Relaxed structures from a DFT study of Mn on Re's site at the I2 stacking fault on (0001) in Re (P63/mmc)

They can include metastable forms and reference structures, such as a clean host or a free molecule. Learned potentials proposed many of the starting structures, and made any amorphous part.

A guest at one site (MnRe143, net moment 2.3 μB), relaxed in r2SCAN:
144
Lattice="8.2762 -4.7783 0 0 9.5565 0 -1.3794 -0.7964 26.7764" pbc="T T T"
Re 6.901 -4.001 2.229
Re 2.765 -1.577 2.229
Re 5.525 -1.601 2.226
Mn 1.374 0.793 2.215
Re 4.126 0.777 2.229
Re 6.894 0.793 2.228
Re 0.017 3.183 2.229
Re 2.736 3.185 2.229
Re 5.503 3.177 2.226
Re 1.376 5.585 2.226
Re 4.134 5.574 2.228
Re -0.015 7.977 2.229
Re 4.14 -2.386 4.453
Re 6.895 -2.387 4.454
Re 0.013 0.007 4.456
Re 2.748 0.008 4.457
Re 5.518 -0.001 4.453
Re 1.382 2.376 4.457
Re 4.144 2.392 4.456
Re 6.897 2.392 4.453
Re 0.004 4.778 4.453
Re 2.758 4.779 4.453
Re 5.52 4.777 4.453
Re 1.38 7.165 4.454
Re 6.897 -3.986 6.67
Re 2.757 -1.591 6.67
Re 5.52 -1.596 6.695
Re 1.377 0.795 6.742
Re 4.133 0.793 6.67
Re 6.895 0.795 6.682
Re 0.001 3.184 6.67
Re 2.753 3.183 6.67
Re 5.511 3.182 6.695
Re 1.377 5.578 6.695
Re 4.136 5.574 6.682
Re -0.004 7.966 6.67
Re 4.138 -2.389 8.906
Re 6.9 -2.388 8.905
Re -0.001 -0.001 8.91
Re 2.765 -0.001 8.91
Re 5.519 0.005 8.906
Re 1.382 2.395 8.91
Re 4.14 2.39 8.906
Re 6.902 2.39 8.905
Re 0 4.778 8.906
Re 2.764 4.777 8.906
Re 5.521 4.783 8.905
Re 1.382 7.17 8.905
Re 5.516 -1.592 11.145
Re 1.379 0.796 11.137
Re 5.518 3.186 11.146
Re 1.379 5.573 11.145
Re 6.895 -3.982 11.162
Re 2.759 -1.594 11.163
Re 4.139 0.797 11.162
Re 6.897 0.796 11.156
Re -0.001 3.186 11.163
Re 2.76 3.186 11.162
Re 4.137 5.575 11.156
Re -0.001 7.962 11.162
Re 5.517 -3.183 13.375
Re 1.379 -0.795 13.376
Re 4.14 -0.796 13.377
Re 6.896 -0.797 13.377
Re 0.002 1.592 13.376
Re 2.759 1.593 13.377
Re 5.52 1.594 13.376
Re 1.381 3.983 13.377
Re 4.141 3.983 13.376
Re 6.896 3.981 13.378
Re 0.002 6.37 13.375
Re 2.758 6.371 13.377
Re 4.136 -2.391 15.625
Re 6.896 -2.391 15.63
Re -0.002 -0.001 15.623
Re 2.757 -0.002 15.631
Re 5.516 -0.001 15.628
Re 1.377 2.389 15.631
Re 4.136 2.388 15.624
Re 6.895 2.388 15.631
Re -0.002 4.778 15.625
Re 2.757 4.777 15.628
Re 5.515 4.778 15.631
Re 1.378 7.167 15.63
Re 5.519 -3.183 17.846
Re 1.381 -0.794 17.844
Re 4.141 -0.796 17.846
Re 6.9 -0.795 17.844
Re 0.003 1.593 17.844
Re 2.762 1.594 17.843
Re 5.519 1.594 17.845
Re 1.381 3.985 17.846
Re 4.14 3.982 17.845
Re 6.899 3.983 17.843
Re 0.003 6.371 17.846
Re 2.762 6.373 17.844
Re 4.136 -2.39 20.091
Re 6.895 -2.39 20.079
Re -0.002 -0.001 20.101
Re 2.758 0 20.078
Re 5.516 -0.001 20.082
Re 1.379 2.389 20.078
Re 4.136 2.388 20.091
Re 6.895 2.388 20.078
Re -0.002 4.777 20.091
Re 2.757 4.778 20.082
Re 5.516 4.777 20.078
Re 1.377 7.166 20.079
Re 5.521 -3.184 22.309
Re 1.385 -0.796 22.306
Re 4.141 -0.792 22.31
Re 6.898 -0.797 22.311
Re 0.003 1.597 22.306
Re 2.761 1.594 22.311
Re 5.523 1.594 22.31
Re 1.384 3.982 22.31
Re 4.142 3.986 22.31
Re 6.897 3.982 22.308
Re 0.003 6.373 22.309
Re 2.759 6.372 22.311
Re 4.138 -2.392 24.54
Re -0.003 -0.002 24.505
Re 5.515 -0.002 24.549
Re 4.132 2.386 24.54
Re -0.003 4.78 24.54
Re 2.756 4.777 24.549
Re 6.896 -2.392 24.559
Re 2.754 -0.004 24.56
Re 1.374 2.387 24.56
Re 6.893 2.39 24.56
Re 5.516 4.775 24.56
Re 1.376 7.168 24.559
Re 2.762 -3.182 26.771
Re 5.518 -3.183 26.771
Re -1.37 -0.791 26.766
Re 1.374 -0.789 26.765
Re 4.141 -0.797 26.772
Re 0.004 1.585 26.765
Re 2.764 1.596 26.77
Re 5.519 1.595 26.772
Re -1.375 3.983 26.771
Re 1.38 3.984 26.772
Re 4.14 3.982 26.772
Re 0.003 6.371 26.771

A guest at one site (MnRe143, net moment 2.3 μB), relaxed in r2SCAN:
144
Lattice="8.2762 -4.7783 0 0 9.5565 0 -1.3794 -0.7964 26.7764" pbc="T T T"
Re 6.895 -3.983 2.216
Re 2.756 -1.594 2.216
Re 5.515 -1.594 2.249
Re 4.135 0.795 2.216
Re 6.895 0.795 2.218
Re -0.002 3.184 2.216
Re 2.756 3.184 2.216
Re 5.516 3.184 2.25
Re 1.377 5.573 2.249
Re 4.136 5.574 2.218
Re -0.002 7.962 2.216
Re 1.377 0.795 2.258
Re 4.133 -2.389 4.46
Re 6.901 -2.39 4.458
Re -0.002 -0.001 4.456
Re 2.765 -0.001 4.457
Re 5.518 0.007 4.459
Re 1.382 2.395 4.457
Re 4.138 2.389 4.458
Re 6.905 2.389 4.459
Re -0.003 4.774 4.46
Re 2.765 4.775 4.459
Re 5.521 4.786 4.459
Re 1.381 7.171 4.458
Re 6.897 -3.984 6.715
Re 2.758 -1.592 6.715
Re 5.517 -1.595 6.664
Re 1.377 0.795 6.654
Re 4.134 0.793 6.714
Re 6.894 0.796 6.7
Re 0 3.184 6.715
Re 2.754 3.183 6.714
Re 5.514 3.184 6.665
Re 1.377 5.575 6.664
Re 4.136 5.573 6.7
Re -0.002 7.965 6.715
Re 4.147 -2.387 8.911
Re 6.895 -2.386 8.915
Re 0.014 0.008 8.915
Re 2.749 0.009 8.915
Re 5.523 -0.005 8.911
Re 1.382 2.376 8.915
Re 4.144 2.393 8.914
Re 6.893 2.391 8.911
Re 0.006 4.785 8.911
Re 2.757 4.785 8.911
Re 5.517 4.774 8.911
Re 1.382 7.164 8.915
Re 6.894 -3.983 11.145
Re 2.759 -1.595 11.145
Re 4.139 0.796 11.144
Re -0.002 3.186 11.145
Re 2.759 3.187 11.144
Re -0.002 7.962 11.145
Re 5.519 -1.595 11.174
Mn 1.379 0.796 11.173
Re 6.897 0.795 11.152
Re 5.514 3.183 11.174
Re 1.379 5.577 11.174
Re 4.137 5.575 11.152
Re 5.511 -3.183 13.379
Re 1.38 -0.801 13.382
Re 4.13 -0.791 13.372
Re 6.892 -0.793 13.379
Re -0.004 1.596 13.382
Re 2.764 1.596 13.383
Re 5.524 1.594 13.379
Re 1.38 3.973 13.372
Re 4.143 3.987 13.379
Re 6.905 3.987 13.371
Re -0.001 6.364 13.379
Re 2.759 6.365 13.379
Re 4.135 -2.389 15.613
Re 6.897 -2.392 15.617
Re -0.002 -0.001 15.618
Re 2.755 -0.001 15.625
Re 5.512 -0.002 15.619
Re 1.376 2.386 15.625
Re 4.132 2.386 15.611
Re 6.895 2.39 15.62
Re -0.001 4.776 15.613
Re 2.754 4.775 15.619
Re 5.517 4.776 15.62
Re 1.377 7.169 15.617
Re 5.518 -3.184 17.845
Re 1.381 -0.795 17.846
Re 4.142 -0.797 17.848
Re 6.9 -0.794 17.845
Re 0.002 1.593 17.846
Re 2.761 1.594 17.845
Re 5.519 1.595 17.845
Re 1.38 3.985 17.848
Re 4.14 3.982 17.845
Re 6.899 3.983 17.847
Re 0.002 6.37 17.845
Re 2.762 6.373 17.845
Re 4.136 -2.39 20.085
Re 6.894 -2.389 20.07
Re -0.002 -0.001 20.086
Re 2.757 -0.001 20.068
Re 5.515 -0.001 20.071
Re 1.377 2.388 20.068
Re 4.138 2.389 20.086
Re 6.896 2.388 20.07
Re -0.002 4.776 20.085
Re 2.757 4.777 20.071
Re 5.516 4.778 20.07
Re 1.378 7.165 20.07
Re 5.521 -3.185 22.309
Re 1.384 -0.796 22.31
Re 4.141 -0.792 22.309
Re 6.897 -0.796 22.31
Re 0.003 1.597 22.31
Re 2.76 1.593 22.309
Re 5.523 1.593 22.309
Re 1.384 3.982 22.309
Re 4.141 3.986 22.309
Re 6.898 3.982 22.31
Re 0.003 6.374 22.309
Re 2.759 6.371 22.31
Re 4.136 -2.391 24.524
Re 6.894 -2.391 24.548
Re -0.003 -0.002 24.522
Re 2.756 -0.001 24.549
Re 5.515 -0.002 24.547
Re 1.377 2.387 24.549
Re 4.135 2.388 24.523
Re 6.894 2.387 24.548
Re -0.003 4.777 24.524
Re 2.756 4.777 24.547
Re 5.514 4.777 24.548
Re 1.377 7.166 24.548
Re 2.765 -3.182 26.772
Re 5.517 -3.182 26.773
Re -1.373 -0.793 26.77
Re 1.38 -0.793 26.771
Re 4.142 -0.798 26.773
Re 0.003 1.591 26.771
Re 2.765 1.596 26.771
Re 5.517 1.596 26.772
Re -1.373 3.985 26.772
Re 1.38 3.986 26.773
Re 4.141 3.98 26.772
Re 0.003 6.369 26.773

A guest at one site (MnRe143, net moment 2.5 μB), relaxed in r2SCAN:
144
Lattice="8.2762 -4.7783 0 0 9.5565 0 -1.3794 -0.7964 26.7764" pbc="T T T"
Re 4.141 -2.388 0.019
Re 0.003 0.002 0.029
Re 4.14 2.39 0.019
Re 0.002 4.781 0.019
Re 6.888 -3.98 2.226
Re 2.753 -1.593 2.229
Re 5.521 -1.592 2.23
Re 1.384 0.799 2.225
Re 4.135 0.789 2.228
Re 6.89 0.799 2.228
Re -0.003 3.181 2.229
Re 2.751 3.186 2.228
Re 5.518 3.186 2.231
Re 1.381 5.577 2.23
Re 4.137 5.568 2.228
Re -0.003 7.955 2.226
Re 4.136 -2.386 4.437
Re 0.001 0.001 4.383
Re 4.144 2.392 4.437
Re 0.002 4.774 4.437
Re 6.899 -2.391 4.481
Re 2.758 0.003 4.481
Re 5.519 0.002 4.466
Re 1.381 2.387 4.481
Re 6.902 2.392 4.481
Re 2.761 4.779 4.466
Re 5.523 4.781 4.481
Re 1.379 7.17 4.481
Re 6.91 -3.991 6.689
Re 2.766 -1.598 6.691
Re 5.514 -1.597 6.689
Re 1.364 0.787 6.69
Re 4.135 0.798 6.69
Re 6.898 0.795 6.69
Re -0.001 3.195 6.691
Re 2.759 3.183 6.69
Re 5.507 3.179 6.69
Re 1.374 5.574 6.689
Re 4.138 5.576 6.69
Re -0.002 7.98 6.689
Re 4.133 -2.383 8.919
Re 6.888 -2.399 8.898
Re 2.757 0.018 8.898
Re 5.521 0.002 8.905
Re 1.394 2.378 8.898
Re 4.149 2.395 8.919
Re 6.917 2.388 8.897
Re 0.003 4.771 8.919
Re 2.762 4.781 8.905
Re 5.526 4.796 8.897
Re 1.366 7.165 8.898
Mn 0.004 0.002 8.956
Re 6.891 -3.978 11.169
Re 2.751 -1.587 11.155
Re 5.515 -1.592 11.154
Re 1.386 0.8 11.169
Re 4.141 0.798 11.153
Re 6.897 0.793 11.152
Re 0.001 3.176 11.155
Re 2.762 3.188 11.153
Re 5.524 3.189 11.155
Re 1.379 5.572 11.154
Re 4.136 5.576 11.152
Re 0 7.957 11.169
Re 5.517 -3.186 13.372
Re 1.385 -0.799 13.39
Re 4.138 -0.798 13.372
Re 6.899 -0.796 13.363
Re 0 1.599 13.39
Re 2.76 1.593 13.364
Re 5.517 1.595 13.372
Re 1.378 3.983 13.372
Re 4.139 3.98 13.372
Re 6.892 3.979 13.378
Re 0 6.371 13.372
Re 2.76 6.373 13.363
Re 4.135 -2.392 15.628
Re 6.894 -2.389 15.626
Re -0.003 -0.002 15.628
Re 2.756 0.001 15.625
Re 5.516 -0.002 15.628
Re 1.379 2.387 15.625
Re 4.134 2.387 15.627
Re 6.895 2.39 15.625
Re -0.004 4.777 15.628
Re 2.756 4.778 15.628
Re 5.517 4.776 15.625
Re 1.378 7.165 15.626
Re 5.52 -3.185 17.837
Re 1.381 -0.795 17.836
Re 4.141 -0.796 17.837
Re 0.002 1.594 17.836
Re 5.518 1.594 17.835
Re 1.381 3.984 17.837
Re 4.139 3.982 17.835
Re 0.002 6.373 17.837
Re 6.899 -0.795 17.854
Re 2.76 1.593 17.856
Re 6.898 3.982 17.857
Re 2.761 6.372 17.854
Re 4.138 -2.389 20.081
Re 6.894 -2.393 20.08
Re 0.001 0 20.078
Re 2.756 -0.004 20.08
Re 5.513 0.001 20.079
Re 1.374 2.389 20.08
Re 4.14 2.39 20.081
Re 6.895 2.385 20.08
Re 0 4.778 20.081
Re 2.757 4.774 20.079
Re 5.513 4.778 20.08
Re 1.374 7.167 20.08
Re 5.52 -3.185 22.318
Re 1.381 -0.794 22.319
Re 4.14 -0.795 22.315
Re 6.899 -0.796 22.29
Re 0.003 1.594 22.319
Re 2.76 1.594 22.289
Re 5.52 1.594 22.318
Re 1.381 3.983 22.315
Re 4.14 3.983 22.318
Re 6.899 3.983 22.285
Re 0.002 6.373 22.318
Re 2.76 6.372 22.29
Re 4.131 -2.393 24.542
Re 6.894 -2.387 24.542
Re -0.006 -0.004 24.543
Re 2.756 0.002 24.542
Re 5.517 -0.004 24.543
Re 1.38 2.386 24.542
Re 4.13 2.385 24.542
Re 6.893 2.391 24.543
Re -0.007 4.774 24.542
Re 2.755 4.78 24.543
Re 5.518 4.774 24.543
Re 1.38 7.163 24.542
Re 5.521 -3.183 26.757
Re 1.383 -0.796 26.756
Re 4.141 -0.795 26.764
Re 0.002 1.595 26.756
Re 5.519 1.595 26.756
Re 1.382 3.984 26.764
Re 4.14 3.982 26.756
Re 0.004 6.373 26.757

A guest at one site (MnRe143, net moment 2.2 μB), relaxed in r2SCAN:
144
Lattice="8.2762 -4.7783 0 0 9.5565 0 -1.3794 -0.7964 26.7764" pbc="T T T"
Re 6.896 -3.985 2.248
Re 2.756 -1.592 2.248
Re 5.518 -1.596 2.218
Re 1.376 0.794 2.184
Re 4.134 0.793 2.248
Re 6.894 0.795 2.238
Re 0 3.183 2.248
Re 2.754 3.183 2.248
Re 5.512 3.182 2.218
Re 1.377 5.576 2.218
Re 4.135 5.573 2.238
Re -0.004 7.964 2.248
Re 0.01 0.006 4.45
Re 2.751 0.007 4.449
Re 1.382 2.379 4.449
Re 4.142 -2.387 4.457
Re 6.895 -2.387 4.457
Re 5.519 -0.002 4.458
Re 4.143 2.392 4.457
Re 6.896 2.391 4.456
Re 0.004 4.78 4.457
Re 2.758 4.78 4.458
Re 5.519 4.777 4.456
Re 1.38 7.165 4.457
Re 6.902 -3.999 6.688
Re 2.766 -1.579 6.688
Re 5.526 -1.6 6.697
Mn 1.376 0.794 6.675
Re 4.127 0.779 6.688
Re 6.894 0.795 6.687
Re 0.016 3.185 6.688
Re 2.738 3.185 6.688
Re 5.504 3.178 6.698
Re 1.377 5.586 6.697
Re 4.135 5.573 6.687
Re -0.013 7.977 6.688
Re 4.14 -2.386 8.905
Re 6.899 -2.388 8.908
Re 0.012 0.007 8.911
Re 2.751 0.008 8.913
Re 5.518 0.001 8.905
Re 1.382 2.378 8.913
Re 4.141 2.391 8.909
Re 6.9 2.392 8.905
Re 0.004 4.778 8.905
Re 2.76 4.779 8.905
Re 5.521 4.779 8.905
Re 1.382 7.168 8.908
Re 6.9 -3.984 11.142
Re 2.757 -1.588 11.143
Re 4.133 0.795 11.143
Re 0.003 3.182 11.143
Re 2.755 3.182 11.143
Re 0 7.968 11.142
Re 5.523 -1.596 11.155
Re 1.379 0.796 11.199
Re 6.897 0.796 11.153
Re 5.512 3.182 11.155
Re 1.379 5.581 11.155
Re 4.138 5.575 11.153
Re 5.518 -3.186 13.376
Re 1.379 -0.8 13.378
Re 4.14 -0.797 13.373
Re 6.898 -0.796 13.375
Re -0.003 1.594 13.378
Re 2.762 1.595 13.379
Re 5.518 1.592 13.376
Re 1.38 3.983 13.373
Re 4.138 3.982 13.376
Re 6.896 3.981 13.372
Re 0 6.372 13.376
Re 2.76 6.372 13.375
Re 4.136 -2.391 15.629
Re 6.893 -2.389 15.626
Re -0.002 -0.001 15.629
Re 2.756 -0.001 15.622
Re 5.515 -0.002 15.623
Re 1.377 2.388 15.622
Re 4.138 2.389 15.632
Re 6.894 2.388 15.623
Re -0.003 4.777 15.629
Re 2.756 4.777 15.623
Re 5.515 4.777 15.623
Re 1.377 7.164 15.626
Re 5.52 -3.185 17.843
Re 1.382 -0.796 17.843
Re 4.141 -0.794 17.843
Re 6.899 -0.796 17.845
Re 0.002 1.595 17.843
Re 2.76 1.594 17.845
Re 5.521 1.593 17.843
Re 1.383 3.983 17.843
Re 4.14 3.985 17.843
Re 6.898 3.982 17.844
Re 0.002 6.373 17.843
Re 2.76 6.372 17.845
Re 4.137 -2.39 20.073
Re 6.896 -2.391 20.086
Re -0.001 -0.001 20.07
Re 2.757 -0.001 20.087
Re 5.516 -0.002 20.084
Re 1.378 2.388 20.087
Re 4.137 2.388 20.072
Re 6.895 2.388 20.087
Re -0.001 4.778 20.073
Re 2.756 4.778 20.084
Re 5.516 4.777 20.087
Re 1.378 7.167 20.086
Re 5.519 -3.183 22.309
Re 1.381 -0.793 22.307
Re 4.142 -0.797 22.309
Re 6.902 -0.794 22.308
Re 0.003 1.592 22.307
Re 2.763 1.595 22.306
Re 5.518 1.595 22.308
Re 1.381 3.985 22.309
Re 4.14 3.981 22.308
Re 6.902 3.985 22.306
Re 0.003 6.371 22.309
Re 2.764 6.374 22.308
Re 6.894 -2.391 24.537
Re 2.757 -0.001 24.536
Re 5.515 -0.002 24.54
Re 1.378 2.387 24.536
Re 6.894 2.387 24.536
Re 2.756 4.777 24.54
Re 5.514 4.777 24.536
Re 1.376 7.165 24.537
Re 4.135 -2.391 24.559
Re -0.003 -0.002 24.568
Re 4.136 2.388 24.559
Re -0.003 4.776 24.559
Re 2.758 -3.185 26.773
Re 5.522 -3.185 26.771
Re 1.386 -0.796 26.768
Re 4.141 -0.791 26.771
Re 0.003 1.599 26.768
Re 2.76 1.594 26.772
Re 5.524 1.593 26.771
Re -1.38 3.981 26.773
Re 1.385 3.982 26.771
Re 4.142 3.987 26.771
Re 6.896 3.982 26.769
Re 0.003 6.374 26.771

A guest at one site (MnRe143, net moment 2.4 μB), relaxed in r2SCAN:
144
Lattice="8.2762 -4.7783 0 0 9.5565 0 -1.3794 -0.7964 26.7764" pbc="T T T"
Re 4.131 -2.381 -0.002
Mn 0.005 0.003 0.008
Re 4.153 2.398 -0.001
Re 0.004 4.768 -0.002
Re 6.901 -3.988 2.232
Re 2.758 -1.595 2.226
Re 5.515 -1.595 2.226
Re 1.371 0.791 2.231
Re 4.136 0.795 2.225
Re 6.896 0.795 2.225
Re -0.002 3.186 2.226
Re 2.757 3.184 2.225
Re 5.512 3.183 2.227
Re 1.376 5.574 2.226
Re 4.136 5.574 2.225
Re -0.003 7.971 2.232
Re 6.899 -2.39 4.439
Re 2.759 0.003 4.438
Re 5.52 0.001 4.449
Re 1.382 2.387 4.438
Re 6.901 2.391 4.439
Re 2.761 4.78 4.449
Re 5.522 4.781 4.439
Re 1.38 7.17 4.439
Re 4.137 -2.386 4.453
Re 0.001 0.001 4.488
Re 4.143 2.392 4.453
Re 0.002 4.776 4.453
Re 6.893 -3.982 6.692
Re 2.757 -1.594 6.689
Re 5.518 -1.594 6.687
Re 1.38 0.796 6.691
Re 4.136 0.793 6.688
Re 6.893 0.797 6.688
Re -0.002 3.185 6.689
Re 2.755 3.185 6.688
Re 5.515 3.184 6.688
Re 1.379 5.575 6.687
Re 4.137 5.571 6.688
Re -0.002 7.961 6.692
Re 4.141 -2.388 8.901
Re 6.899 -2.387 8.907
Re 0.002 0.001 8.892
Re 2.761 0.001 8.908
Re 5.52 0.001 8.905
Re 1.382 2.391 8.908
Re 4.14 2.39 8.9
Re 6.898 2.39 8.908
Re 0.002 4.78 8.901
Re 2.761 4.78 8.905
Re 5.519 4.779 8.908
Re 1.383 7.168 8.907
Re 6.896 -3.981 11.158
Re 2.759 -1.592 11.157
Re 5.516 -1.594 11.158
Re 1.379 0.796 11.159
Re 4.138 0.795 11.157
Re 6.896 0.797 11.158
Re 0 3.185 11.157
Re 2.758 3.186 11.157
Re 5.515 3.184 11.157
Re 1.377 5.574 11.158
Re 4.138 5.574 11.158
Re 0 7.963 11.158
Re 5.518 -3.187 13.382
Re 1.38 -0.796 13.382
Re 4.138 -0.797 13.38
Re 6.897 -0.797 13.37
Re 0 1.593 13.382
Re 2.759 1.593 13.37
Re 5.518 1.593 13.382
Re 1.379 3.982 13.38
Re 4.138 3.982 13.382
Re 6.896 3.981 13.366
Re -0.001 6.373 13.382
Re 2.758 6.372 13.37
Re 4.134 -2.392 15.628
Re 6.894 -2.389 15.627
Re -0.004 -0.002 15.628
Re 2.756 0 15.627
Re 5.516 -0.003 15.628
Re 1.378 2.387 15.627
Re 4.133 2.386 15.627
Re 6.894 2.39 15.627
Re -0.005 4.776 15.628
Re 2.756 4.779 15.628
Re 5.517 4.775 15.627
Re 1.378 7.165 15.627
Re 5.52 -3.184 17.839
Re 1.382 -0.796 17.838
Re 4.14 -0.796 17.844
Re 0.002 1.594 17.838
Re 5.518 1.594 17.838
Re 1.381 3.983 17.844
Re 4.139 3.982 17.838
Re 0.003 6.373 17.839
Re 6.898 -0.795 17.861
Re 2.76 1.593 17.861
Re 6.898 3.983 17.873
Re 2.761 6.372 17.861
Re 4.139 -2.389 20.083
Re 6.894 -2.393 20.083
Re 0.003 0.002 20.08
Re 2.756 -0.006 20.082
Re 5.512 0.001 20.082
Re 1.373 2.389 20.082
Re 4.138 2.389 20.084
Re 6.894 2.383 20.079
Re 0.001 4.779 20.083
Re 2.757 4.773 20.082
Re 5.511 4.779 20.079
Re 1.375 7.167 20.083
Re 5.52 -3.187 22.33
Re 1.38 -0.792 22.331
Re 4.141 -0.795 22.318
Re 6.899 -0.799 22.299
Re 0.004 1.591 22.331
Re 2.765 1.597 22.299
Re 5.523 1.595 22.33
Re 1.382 3.983 22.318
Re 4.143 3.986 22.33
Re 6.899 3.983 22.254
Re 0 6.374 22.33
Re 2.757 6.374 22.299
Re 4.134 -2.394 24.543
Re 6.894 -2.386 24.543
Re -0.014 -0.008 24.542
Re 2.756 0 24.545
Re 5.517 -0.002 24.544
Re 1.378 2.386 24.545
Re 4.13 2.384 24.541
Re 6.893 2.401 24.541
Re -0.006 4.777 24.543
Re 2.757 4.779 24.544
Re 5.526 4.769 24.541
Re 1.38 7.164 24.543
Re 5.511 -3.2 26.766
Re 1.375 -0.776 26.766
Re 4.143 -0.796 26.768
Re 0.016 1.579 26.766
Re 5.541 1.594 26.766
Re 1.382 3.985 26.768
Re 4.15 4.002 26.766
Re -0.016 6.373 26.766
